r2SCAN meta-GGA gives mercury dibromide (HgBr2) (P4_2/mnm, no. 136) an enthalpy of formation of -0.5 eV atom⁻¹. In the lab, HgBr2 (Cmc21) shows a formation enthalpy of -169.5 kJ/mol (single crystal, 298 K).

r2SCAN+rVV10 gives Cd3GaSb3 (P-6m2, no. 187) an enthalpy of formation of 0.1 eV atom⁻¹.

r2SCAN+rVV10 gives NaBS2O8 (P2/c) an enthalpy of formation of -1.8 eV atom⁻¹.

GGA-PBE predicts that half-Heusler TmNiSb has an enthalpy of formation of -0.9 eV atom⁻¹.

r2SCAN+rVV10 predicts that Cs2HBr (R-3m, no. 166) has an enthalpy of formation of -1.1 eV atom⁻¹.

r2SCAN+U gives Rb2CrVF6 (P4/mmm) an enthalpy of formation of -3.0 eV atom⁻¹.

r2SCAN+U predicts that LaCrMoO6 (C2/c, no. 15) has an enthalpy of formation of -2.6 eV atom⁻¹.

r2SCAN meta-GGA predicts that SrZnGa (P63/mmc) has an enthalpy of formation of -0.4 eV atom⁻¹.

r2SCAN meta-GGA predicts that Fe2Ni3Pt3 (Pmmm, no. 47) has an enthalpy of formation of -0.3 eV atom⁻¹.

r2SCAN+rVV10 gives LiAuS (Cmme, no. 67) an enthalpy of formation of -0.8 eV atom⁻¹.

r2SCAN meta-GGA predicts that La4O4(O2)F2 (Pmm2) has an enthalpy of formation of -3.6 eV atom⁻¹.

r2SCAN meta-GGA predicts that TlCuMnSe2 (I-4m2, no. 119) has an enthalpy of formation of -0.6 eV atom⁻¹.

r2SCAN+U predicts that KCrF5 (Immm, no. 71) has an enthalpy of formation of -2.8 eV atom⁻¹.

r2SCAN meta-GGA predicts that orthorhombic gadolinium orthoaluminate has an enthalpy of formation of -3.6 eV atom⁻¹. When GdAlO3 (Pnma) is measured, the formation enthalpy is -1785 kJ/mol (perovskite, 298 K).

r2SCAN+rVV10 gives CsCo2Te2 (I4/mmm, no. 139) an enthalpy of formation of -0.4 eV atom⁻¹.

GGA-PBE gives Li5Zn2Al (P2_1/m, no. 11) an enthalpy of formation of -0.2 eV atom⁻¹.

r2SCAN+rVV10 predicts that CsCaI2Cl (P4/mmm, no. 123) has an enthalpy of formation of -2.1 eV atom⁻¹.

HSE06 hybrid DFT predicts that Cr2OCl2 (Fddd) has an enthalpy of formation of -1.7 eV atom⁻¹.

r2SCAN meta-GGA predicts that Cs2NiAs2 (P4/mmm, no. 123) has an enthalpy of formation of -0.4 eV atom⁻¹.

r2SCAN meta-GGA predicts that NaMnSi2O6 (C2/c) has an enthalpy of formation of -2.7 eV atom⁻¹.

r2SCAN+D4 gives C2NCl3 (P21/m) an enthalpy of formation of 0.1 eV atom⁻¹.

r2SCAN meta-GGA predicts that V3Re2Ru2Al (R-3m, no. 166) has an enthalpy of formation of -0.5 eV atom⁻¹.

r2SCAN+U gives SrMnO2 (C2/m, no. 12) an enthalpy of formation of -2.5 eV atom⁻¹.

r2SCAN+rVV10 gives dithallium oxide (Tl2O) (P6_3mc, no. 186) an enthalpy of formation of -0.7 eV atom⁻¹. In the lab, Tl2O (R-3m) shows a formation enthalpy of -178.7 kJ/mol, or -0.6174 eV/atom (298 K).

GGA-PBE gives Li2YGa (Pmma, no. 51) an enthalpy of formation of -0.3 eV atom⁻¹.

r2SCAN+U predicts that MnCr2O6 (P-1, no. 2) has an enthalpy of formation of -2.0 eV atom⁻¹.

r2SCAN meta-GGA gives ScV4C5 (R-3m, no. 166) an enthalpy of formation of -0.5 eV atom⁻¹.

HSE06 hybrid DFT predicts that AgCuO (I4/mmm, no. 139) (NSP calculation) has an enthalpy of formation of -0.2 eV atom⁻¹.

r2SCAN+rVV10 gives Cs3CdBr5 (I4/mcm) an enthalpy of formation of -1.7 eV atom⁻¹.

GGA-PBE gives LiBaPdAl (P4/nmm) an enthalpy of formation of -0.4 eV atom⁻¹.

GGA-PBE gives Sc3In (Pm-3m, no. 221) (NSP calculation) an enthalpy of formation of -0.3 eV atom⁻¹.

GGA-PBE predicts that Cs2Tl3Bi3 (R3m, no. 160) has an enthalpy of formation of -0.2 eV atom⁻¹.